ordered Si₀.₅Ge₀.₅ (space group P1), neutral silicon monovacancy (site 1 of 7), supercell of 28 atoms by DFT-r2SCAN (remark: doubtful: a label or description may not fit the structure that was computed) => mean outward relaxation of the nearest neighbours around the defect -0.555 Å
Sc₅SeS₅ (100) (space group C2/m), 16.4 Å thick film by DFT-HSE06 (remark: doubtful: it includes the strain energy of another functional's geometry) => surface energy per unit area 1.5 J m-2
SrGe₂ (space group R-3m) by PET-OMAD-S (machine-learned potential) => c44 40.89 GPa, Poisson's ratio from the Hill-averaged bulk and shear moduli 0.207, longitudinal sound velocity vl (polycrystalline) 4.244 km s⁻¹, aggregate shear-wave velocity VS 2.578 km s⁻¹, elastic-constant Debye temperature TD 288.9 K
Janus SnSSe (space group P3m1), two-dimensional crystal, 1L by rev-vdW-DF2 (remark: doubtful) => EA 5.6 eV
AuCu₃In (001) (space group Imma), 19.1 Å thick film by DFT-HSE06 => near-Fermi-level density of states (DOS, window half-width ≈ 0.2 eV) 0.231 states/eV per atom
Cs₂AgAuBr₃Cl₃ (space group Fmm2) by DFT-r2SCAN => crystal density 4.742 g/cm3, average nearest-neighbor distance 2.684 Å, lattice constant a 10.48 Å, b-axis lattice constant 10.72 Å, unit cell dimension c 11.43 Å, average Cl nearest-neighbor distance 2.355 Å
YCu₂Bi₂Te₂O₄ (space group I4/mmm), neutral copper antisite on the tellurium site, supercell of 33 atoms by r²SCAN+rVV10 => near-Fermi-level density of states (DOS, window half-width ≈ 0.4 eV) 0.164 states/eV per atom
Nb5W2 (space group I4/mmm), neutral W vacancy, 35-atom cell, W-rich by PET-OMAD-S (machine-learned potential) => formation enthalpy 3.4 eV
BiSb₃Se₆ (100) (space group P2₁/m), 11.4 Å thick film by DFT-HSE06 => theoretical lowest direct band-gap energy E_dir 1.168 eV
ordered Na₀.₆₂₅Li₀.₃₇₅ (space group Im-3m) by WC => mean atomic volume 31 Å3/atom
Cu₂CoSiO₅ (space group C2/m), neutral silicon antisite on the cobalt site, 36-atom cell, chemical potentials of the pure elements by DFT-r2SCAN => formation enthalpy -2.1 eV
Ta₃Al₂C (space group P4₁32), scandium substituting for tantalum, 1 of 12 replaced by DFT-PBEsol => substitution energy E_sub 0.1 eV